Computed values

Task: estimate the TASK result for P_In near the pseudomorphic In$_{0.5}$Ga$_{0.5}$As/InP(001) heterointerface (z = 1.0 Å into InP, with z = 0 at interface 1, site surrounded by 2 As and 2 P nearest neighbours) (remark: one site in one model; the same calculation in HSE06 missed its lab check).
Answer: effective correlation energy U (charge +1) 0.17 eV and effective correlation energy U (charge 0) 0.47 eV

Q: What does HSE06 give for Ga replacing Si near the interface of Si$_3$N$_4$ on the polar Al$_{0.25}$Ga$_{0.75}$N surfaces (a-Si$_3$N$_4$, 4.0 Å from interface 1 on metal-polar Al$_{0.25}$Ga$_{0.75}$N(0001), site with 4 N neighbours) (remark: one site in one model; the glass itself may hold the carrier; its rebonding leaves an atom further out short of a bond; involves a charge at which the stack's own anions bond to each other; this method missed its lab check; includes rebonding)?
A: The mass-weighted displacement ΔQ between the charge states (+1/-1) is 10.9 amu^½ Å.

Task: estimate the rev-vdW-DF2 result for the band of the antisymmetric Mo-O stretch of O bonded to three Mo (the lower in wavenumber of 2 such; one mode per cell) at the reacting site after the step OMe* → O* + CH3* (earlier: OMe is adsorbed alone) on pristine Mo(110) slab (A$_{cell}$ = 1.1 nm²) (remark: such values missed their lab check in r2SCAN+rVV10; the product may have lower forms).
Answer: harmonic wavenumber 343 cm-1

Q: What does ωB97M-V//r²SCAN+rVV10 give for the reaction Hf(CO)* + 4 F* → HfF4(CO)(g) at the added Hf atom (originally bonded to 6 F) on HfF4(100) with one added HfF4 unit (1.52 nm² cell) (remark: not checked against measurements)?
A: The desorption energy of the etch product is 2.31 eV.

Task: estimate the HSE06 result for a complex of Lu at the Hf position and the O vacancy in baddeleyite-type HfO$_2$ (lowest-energy configuration for each charge state) (remark: not checked against measurements).
Answer: change in formation energy at a hydrostatic volume change of -1.5% (charge -1, Fermi level at the valence band top) 75 meV, change in formation energy at a hydrostatic volume change of +1.5% (charge -1, Fermi level at the valence band top) -74 meV, change in formation energy at -2% biaxial strain in the (001) plane (charge -1, Fermi level at the valence band top) 219 meV, change in formation energy at +2% biaxial strain in the (001) plane (charge -1, Fermi level at the valence band top) -228 meV, change in formation energy at -1% strain under uniaxial stress along [100] (charge -1, Fermi level at the valence band top) 63 meV and change in formation energy at +1% strain under uniaxial stress along [100] (charge -1, Fermi level at the valence band top) -68 meV

Task: estimate the RPBE//r²SCAN+rVV10 result for the etch step (*Si)3Si(OH) + HF(g) + HF(g) → (*Si)3SiF + HF(g) + H2O(g) (HF replacing OH, with a second HF as the proton's relay) on Si(111):OH (one OH bound to each first-layer Si) (1.15 nm² slab model) (remark: r2SCAN+rVV10 missed its lab check on barriers; a higher saddle may lie on the way).
Answer: activation barrier (from the adsorbed state) 1.16 eV, transition-state energy (relative to the separated reactants) 0.34 eV, reverse barrier (from the adsorbed products) 1.39 eV and overall barrier (largest rise from any state to a later one, desorption included) 1.16 eV

Task: estimate the HSE06 on r²SCAN geometries result for O interstitial at the Si-core Lomer dislocation in SiC (space group F$\bar{4}$3m) (Burgers vector 1/2⟨110⟩, line along ⟨110⟩, glide plane (001), core structure: 5/7 ring, one defect per 12.3 Å of line) (remark: the same calculation in r2SCAN missed its lab check in Si; the crystal between the cell's cores is strongly sheared).
Answer: binding energy to the dislocation (positive if they attract, Fermi level 0.34 eV above the valence band) 4.41 eV and binding energy to the dislocation (positive if they attract, Fermi level 2.18 eV above the valence band) 4.41 eV

Task: estimate the r²SCAN result for an O atom (bonded to 1 Ga and 2 Zn; 2.99 Å from the defect) at an O vacancy holding one H (charge -1; as H on metal; the missing O was bonded to 2 Ga and 1 Zn; nearest metals Ga at 1.6 Å, Zn at 1.8 Å, Ga at 3.1 Å, Zn at 3.4 Å and Ga at 3.5 Å) in gallium zinc oxide (amorphous, 2 Ga per 1 Zn) (remark: not checked against measurements; a learned potential made the glass; metals trap two of the electrons; without the cell's charged background, about 0.2 eV higher per unit of positive charge; with the core hole its sign may differ).
Answer: initial-state O 1s binding-energy shift (relative to its element's mean in the defect-free film) -0.41 eV and initial-state O 1s binding-energy shift (relative to the same atom without the defect) -0.01 eV

Q: What does r²SCAN ΔSCF on r²SCAN+rVV10 geometries give for an N atom (bonded to H, C and Si, and to Ta of the surface; one of 2 alike) of intact adsorbed SiH2(NHtBu)2 on distorted cubic TaN(100) without adsorbates (surface coverage 0.65 nm⁻²) (remark: not checked against measurements; the thin slab distorts; the surface is metastable, as it has a lower form; the slab is probably too thin, so it may be 0.4 eV off)?
A: The initial-state part of the N 1s shift (relative to N bonded to H, C and Si in gaseous SiH2(NHtBu)2, after adding the adsorbate-free surface's work function) is 1.96 eV.

Task: estimate the r²SCAN+rVV10 result for the band of the rock of CH3 bonded to Si (the highest in wavenumber of 3 such; 3 modes per cell) at the reacting site before the step O-SiMe3* + SiH(NMe2)3 → O-SiH(NMe2)2* + SiMe3(NMe2) (earlier: SiMe3(NMe2) binds at O-H and loses NMe2 as HNMe2) on α-cristobalite SiO2(101) with 4.9 single silanols per nm² (1.6 nm² cell) (remark: such values missed their lab check in r2SCAN+rVV10).
Answer: harmonic wavenumber (intensity-weighted mean) 858 cm-1 and harmonic wavenumber with D in place of H 751 cm-1

Task: estimate the HSE06//r²SCAN+rVV10 result for initially bare hexagonal La2O3(0001), after replacing 3.3 O per nm² by 2 Br each (1.20 nm² cell) (remark: a rebuilt layer, which a real surface needn't reach).
Answer: highest occupied level of the slab's upper half (relative to vacuum) -8.23 eV and lowest unoccupied level of the slab's upper half (relative to vacuum) -3.38 eV

Task: estimate the PBEsol result for the band of the Ga-O stretch of OH bonded to Ga (the lower in wavenumber of 2 such; one mode per cell) at the reacting site before the step O-ZrCl3* + H2O → O-ZrCl2(OH)* + HCl (earlier: ZrCl4 binds at O-H and loses Cl as HCl) on amorphous InGaZnO4 with 6.9 OH per nm² (1.2 nm² cell) (remark: not checked against measurements; one small patch, and a learned potential made the glass; other bonds also changed, which the equation doesn't show; rough, from few k-points).
Answer: infrared intensity (per cell, summed over both in-plane directions) 120 km/mol

Q: What does HISS give for a complex of P at the Ge position and the Ge vacancy in zinc-blende Si$_{0.5}$Ge$_{0.5}$ (ordered compound, not a random alloy, M$_{tot}$(q = 0) = 1 μB, M$_{tot}$(q = -1) = 0 μB) (remark: the same atoms are lower as another defect; it has rearranged away from the named sites; a lower electronic state was found; the carrier changes its orbital on the way; one vibration describes it poorly; from an extrapolated curve; such barriers missed their lab check, and real ones can be far lower)?
A: The classical capture barrier from the configuration-coordinate curves (hole capture at charge -1) is 0.33 eV.

Q: What does HISS give for the F_O defect in a-In-Ga-Zn-O with a cation ratio of In:Ga:Zn = 3:2:1 (at an O site with original Ga–O bonds of 1.98 and 2.11 Å and In–O bonds of 2.12 and 2.19 Å) (remark: a learned potential made the glass; not checked against measurements; one site in one model)?
A: The Fermi level, counted upwards from the conduction band minimum, at which the ion takes two electrons and parts into a neutral O vacancy and a distant ion (charge +1) is 0.31 eV.

Task: estimate the HISS result for an O vacancy with 2 La in place of 2 Hf beside it near the interface of amorphous HfO2 on monolayer WS2 (d$_{int}$ = 1.1 Å (in a-HfO$_2$, from interface #1)) (remark: one site in one model; a metastable level in HSE06; a nearby site is lower; a lower state of another sort isn't counted; involves a charge at which the stack's own anions bond to each other; the same calculation in HSE06 missed its lab check).
Answer: transition level above valence band of monolayer WS2 (+2/+1) 0.85 eV

Q: What does PBE0-D3(BJ)/SMD//B3LYP-D4 give for cleavage of the Si–O bond in Si(OH)$_2$F-OH by OH⁻ in aqueous solution (with 3 extra explicit water molecules and 1 M etchant, via an associative route) (remark: this method missed its lab check; the change with temperature is unreliable)?
A: The log10 of the Eyring rate per bond in s⁻¹ (80 °C, 1 mol/L of etchant) is 4.9.

Q: What does HSE06 on r²SCAN+rVV10 geometries give for Hf$_{0.25}$Zr$_{0.75}$O$_2$ in the tetragonal P42/nmc structure with Mg replacing 6.25% of the cations, charge-balanced by vacancies on 3.12% of the O sites (zero stress, one Zr$_{23}$Hf$_7$Mg$_2$O$_{62}$ special quasirandom structure (SQS)) (remark: not checked against measurements)?
A: The calculated band gap (counting any defect levels) is 5.73 eV.

Task: estimate the CCSD(T)//ωB97X-D3(BJ) result for the gas-phase insertion SiH2Cl2 + GeH2 → GeH3SiHCl2 (remark: the same calculation in ωB97M-V missed its lab check on activation energies; a lower saddle may exist; its basis overbinds saddles with such heavy atoms, so the barrier is probably too low).
Answer: activation enthalpy at 298 K (from separated reactants, singlet path) -17.5 kJ/mol

Task: estimate the transition-state theory on RPBE with PBEsol's prefactor result for an isolated Ni adatom at the B-type step (triangular microfacet) on Ru(0001) (remark: the same calculation in r2SCAN+rVV10 missed its lab check on barriers).
Answer: rate per path of hopping on the terrace (25 °C) 1.2e+08 s⁻¹, rate per path of hopping on the terrace (100 °C) 9.5e+08 s⁻¹, rate per path of hopping on the terrace (250 °C) 9.9e+09 s⁻¹ and rate per path of hopping on the terrace (400 °C) 3.6e+10 s⁻¹

Q: What does r²SCAN give for crystalline GaAlAs$_2$ (P-4m2) with 3.4×10²⁰ cm⁻³ of Be impurities at 3.12% Ga-site occupancy (long-range-ordered alloy, regularly spaced neutral dopants, constrained to the pristine r2SCAN cell, no SO coupling) (remark: not checked against measurements)?
A: The dopant scattering potential for holes (rms matrix element times cell volume, between states 0.48 Å⁻¹ apart and 0.17 eV from the band edge) is 23 eV Å³.

Q: What does r²SCAN give for AlSb (F-43m) with Si on 6.25% of the Sb sites (1.1×10²¹ cm⁻³) (periodic array of neutral dopants, at the undoped r2SCAN+rVV10 lattice, no spin-orbit coupling) (remark: the same calculation in HSE06 missed its lab check)?
A: The calculated change in the band gap (undoped host with as many holes in jellium) is 0.034 eV, the optical effective mass (undoped host with as many holes in jellium) is 0.446 m_e and the unscreened plasma energy (undoped host with as many holes in jellium) is 1.82 eV.

Task: estimate the LAK on r²SCAN geometries result for an O atom (bonded to 2 In and 2 Zn; 3.35 Å from the defect) at an O vacancy (charge 0; the missing O was bonded to 2 In and 1 Zn; nearest metals In at 1.6 Å, Zn at 1.6 Å, In at 2.1 Å, Zn at 2.9 Å and Zn at 3.2 Å) in indium zinc oxide (amorphous, 1 In per 2 Zn) (remark: such values missed their lab check; a learned potential made the glass).
Answer: quadrupole coupling C_Q of ¹⁷O -3.40 MHz

Q: What does PBEsol give for a complex of C at the S position and W at the Mo position in molybdenite (MoS$_2$) (space group P6$_3$/mmc) (2H polytype, at the measured lattice, charge -1, Cs symmetry, local vibrational mode: the 2nd highest of 3)?
A: The harmonic wavenumber is 581 cm-1.

Q: What does BEEF-vdW on rev-vdW-DF2 geometries give for an ordered monolayer of the phosphonic acid C6H2F5O3P (R-PO(OH)2 → RPO3H* + H*, R = pentafluorophenyl, H* on a surface anion) on bare AlN(10-10) (3.24 molecules per nm², 2 per cell) (remark: not checked against measurements; protons moved, so the layer isn't quite the equation's product)?
A: The reaction energy per molecule (from the uncoated surface and the gas, negative if favourable) is -6.70 eV.

Task: estimate the HSE06 ΔSCF on r²SCAN geometries result for a complex of Sc at the Zr position and Sc at the Zr position in monoclinic ZrO$_2$ (space group P2$_1$/c) (charge 0, atom: Sc with 7 O at 2.08 to 2.25 Å, part of the defect) (remark: such values missed their lab check, which had only other elements).
Answer: core-level Sc 2p binding-energy shift (relative to Sc on Zr's site at charge -1) 0.24 eV

Task: estimate the r²SCAN-D4//ωB97X-D3(BJ) result for the gas-phase dissociative electron attachment e⁻ + W(O)Et4 → W(O)Et3⁻ + C2H5 (remark: not checked against measurements).
Answer: thermochemical threshold energy at 0 K 0.95 eV

Task: estimate the ωB97X-D3(BJ) result for an intermediate of the gas-phase ligand exchange Sc(MeCp)3 + AlCl3 → Sc(MeCp)2Cl + Al(MeCp)Cl2 (singlet, with both the old and the new bonds).
Answer: Sc-C distance (bond that the reaction breaks) 2.65 Å, Sc-C Mayer bond order (bond that the reaction breaks) 0.42, Al-Cl distance (bond that the reaction breaks) 2.22 Å, Al-Cl Mayer bond order (bond that the reaction breaks) 0.75, Sc-Cl distance (bond that the reaction forms) 2.57 Å and Sc-Cl Mayer bond order (bond that the reaction forms) 0.53

Task: estimate the DD-r²SCAN result for a complex of W at the Hf position and a H interstitial defect in ordered Hf$_{0.5}$Zr$_{0.5}$O$_2$ (space group Pc) (total magnetic moment 2 μB for q = +1 and 1 μB for q = 0, metastable configuration at q = 0) (remark: a lower electronic state was found).
Answer: transition level above valence band (+1/0) 5.30 eV and transition level below conduction band (+1/0) 1.03 eV

Q: What does RPBE//r²SCAN+rVV10 give for the etch step (*Ge)(*GeH)2Ge• + BCl3(g) → (*Ge)(*GeH)2GeCl + BCl2(g) (the dangling bond taking Cl from BCl3) on Ge(110), with one H on each top Ge atom (1.36 nm² cell) (remark: not checked against measurements; the product is barely a minimum)?
A: The reaction energy (from the separated reactants to the adsorbed products, before desorption) is 1.67 eV and the desorption energy of the gaseous product is -0.16 eV.

Q: What does HSE06 give for Rh at the Zn position in wurtzite ZnO (space group P6$_3$mc) (neutral defect with 3 unpaired electrons)?
A: The distance from Rh to O (the 3 nearest O) is 2.12 Å, the stretching force constant between Rh and O (the 3 nearest O) is 6.3 eV/Å², the distance from Rh to O (the 4th nearest O) is 2.14 Å and the stretching force constant between Rh and O (the 4th nearest O) is 5.5 eV/Å².

Q: What does ωB97M-V/SMD//B3LYP-D4 give for the aqueous oxidation of the Si-H bond of Si(OSiH3)2(SiH3)-H (a cluster model of silicon's native oxide) by peracetic acid with HF (microsolvated by 3 additional waters, 1 M etchant with its components preassociated, oxidation via a stepwise route) (remark: this method missed its lab check)?
A: The gas-phase electronic part of the Gibbs energy barrier at 25 °C is 36.3 kJ/mol, the continuum solvation part of the Gibbs energy barrier at 25 °C is 3.2 kJ/mol, the zero-point part of the Gibbs energy barrier at 25 °C is 2.3 kJ/mol, the thermal enthalpy part of the Gibbs energy barrier at 25 °C is -3.7 kJ/mol and the entropic (-TΔS) part of the Gibbs energy barrier at 25 °C is 66.9 kJ/mol.

Q: What does rev-vdW-DF2 give for CH$_3$CO/Rh(100)?
A: The net Bader charge on the adsorbate is -0.47 e, the work function change on adsorption (one adsorbate per 1.16 nm²) is -0.30 eV and the highest harmonic wavenumber of the adsorbate is 3037 cm-1.